Simulation summary

When a Tb atom occupying a Ca lattice site in orthorhombic CaMgSi (calcium magnesium silicide) (Pnma) (in the growth that favours it most) is calculated with r²SCAN with HSE06 band edges, the defect formation energy at mid-gap is 0.36 eV. We ran r²SCAN with HSE06 band edges on a F atom occupying an O lattice site in rhombohedral RbSmO2 (R-3m) (in the growth that favours it most) (remark: further charges may be stable) and found that its charge-state +1 formation energy (EF at the VB maximum) is -2.64 eV. When a (111) slab of cubic Sr3InO (Pm-3m) (terminated by a half-occupied layer of O over Sr3In) is calculated with r²SCAN+rVV10, the surface energy σ is 0.96 J/m². When the random-alloy phase of Gd1.25La0.75CuO4 (I4/mmm) is calculated with r²SCAN, the average first-neighbour Gd–O interatomic distance is 2.28 angstrom and the average first-neighbour La–O interatomic distance is 2.37 angstrom. When O vacancy in scheelite-type BaMoO4 (I41/a) is calculated with HSE, the (2+/0) charge transition level above the VBM is 3.59 eV, the (2+/0) charge transition level below the CBM is 2.00 eV, the (0/-) charge transition level above the VBM is 5.48 eV and the (0/-) charge transition level below the CBM is 0.11 eV. Experiment gives Hf (hcp, P63/mmc) a work function of 3.6 eV (polycrystal). When a (0001) slab of α-hafnium (terminated by Hf over Hf) is calculated with r²SCAN, the WF is 4.46 eV. When a (100) slab of tetragonal Zr2TiInN (P4/mmm) (terminated by ZrIn over ZrTiN) is calculated with r²SCAN, the WF is 3.88 eV. When Ga on Al's site next to Si on Al's site in theta-Al2O3 (C2/m) is calculated with HSE, the defect magnetic moment μ in the q = +1 state is 0 μB and the defect magnetic moment μ in the q = -1 state is 0 μB.